PBEsol predicts that Ge substituting for C in Sc2C3N6 (R-3c) (1 in 12) has a substitution energy of 2.56 eV.
PBEsol predicts that a neutral As-on-Pd antisite in ZrPdAs (P31m) (27 atoms per supercell) has a density of states within about 0.4 eV of the Fermi level of 0.522 states/eV per atom.
HSE06 predicts that the (100) facet of CoNi3Cu2 (Pmn21) (thickness t = 3.7 Å) (remark: doubtful: it includes the strain energy of another functional's geometry) has a surface energy of 1.65 J/m2.
r2SCAN+D3(BJ) gives Ir on the Si site in β-moly disilicide (P6222) (substituted fraction x = 1/18) a substitution energy of 1.63 eV.
PBEsol predicts that Cl on the S site (6-fold site) in ScTl2BiS4 (P2/m) (substituted fraction x = 1/16) has a theoretical widest gap near the Fermi level of 0.398 eV and a theoretical gap between filled and empty levels of 0.000 eV.
PBEsol predicts that the (0001) surface of D019 Co3Pt (P63/mmc) (6.1 Å film) has a largest spin moment on one atom of 1.881 μB.
LDA predicts that the (010) facet of IrPTe (Pmn21) (thickness t = 4.9 Å) has a theoretical band gap of 0.00 eV.
PBEsol gives Ti2WMn3 (P4/mmm) a density of states within about 0.4 eV of the Fermi level of 0.678 states/eV per atom, a spin polarisation near the Fermi level of -16.05 % and a largest spin moment on one atom of 0.502 μB.
PBEsol gives Hf4V4SiGe3 (Amm2) (remark: doubtful: it relaxed to a cell whose proportions differ from the given one's by over 8%) an energy of formation of -0.69 eV/atom.
r2SCAN gives Ti5In3 (P63/mcm) a lattice constant a of 8.055 Å and a lattice constant c of 5.447 Å.
rev-vdW-DF2 predicts that Sb on the vanadium site in MoVSe3Te (P3m1) (substituted fraction x = 1/4) has a density of states within about 0.4 eV of the Fermi level of 0.403 states/eV per atom, a spin polarisation near the Fermi level of 2.76 %, a net spin moment of the cell of 2.818 μB and a largest spin moment on one atom of 0.963 μB.
PBEsol predicts that the (100) surface of Y2Cr2CSi2 (C2/m) (12.8 Å film) has a surface energy of 2.64 J/m2.
LDA gives the (110) facet of Pt3Ni2Au (P4/mmm) (thickness t = 5.8 Å) a work function of 5.66 eV.
r2SCAN+rVV10 gives VW3Co4Ge4 (Pm) an energy of formation of -0.03 eV/atom.
optB88-vdW gives Hf4SbAs2P (P-6m2) a density of states within about 0.4 eV of the Fermi level of 0.302 states/eV per atom.
EV93 predicts that CoNi4Cu3 (P2/m) has a density of states within about 0.4 eV of the Fermi level of 1.158 states/eV per atom, a spin polarisation near the Fermi level of -53.42 % and a largest spin moment on one atom of 1.783 μB.
HSE06 gives Cl on the Se site in K2PdSe2 (C2/m) (substituted fraction x = 1/14) a theoretical widest gap near the Fermi level of 1.426 eV and a theoretical gap between filled and empty levels of 0.000 eV.
HSE06 gives the (110) facet of Ru2Al3 (I4/mmm) (thickness t = 8.7 Å) a density of states within about 0.2 eV of the Fermi level of 0.264 states/eV per atom.
HSE06 predicts that the (110) surface of YbAu2 (I4/mmm) (5.2 Å film) has a theoretical band gap of 0.00 eV.
HISS predicts that a neutral vacant Ag site (site 2 of 3) in Ag5Al (Cmmm) (36 atoms per supercell) has a density of states within about 0.4 eV of the Fermi level of 0.248 states/eV per atom.
r2SCAN predicts that Te on the Sb site (next to 1 Mo, 1 P and 2 W) in WMoP2Sb2 (Cm) (12.5% Te-doped) has a density of states within about 0.4 eV of the Fermi level of 0.267 states/eV per atom.
r2SCAN gives La on the Ba site (18-fold site) in Ba3Ga5 (P63/mmc) (substituted fraction x = 1/12) a substitution energy of 0.64 eV.
HSE06 gives Cd on the Ag site in RbAgZnSe2 (C2/m) (substituted fraction x = 1/6) (remark: doubtful: it includes the strain energy of another functional's geometry) a substitution energy of 1.10 eV.
rev-vdW-DF2 gives Al2S2Te (C2/m) an energy of formation of -0.88 eV/atom.